{"compound": "Ca2Au3Al5", "space_group": "Cmc21", "method": "DFT (r2SCAN)", "elastic constant (C44) [GPa]": 24.3, "elastic constant (C55) [GPa]": 44.8, "elastic constant (C66) [GPa]": 46.9}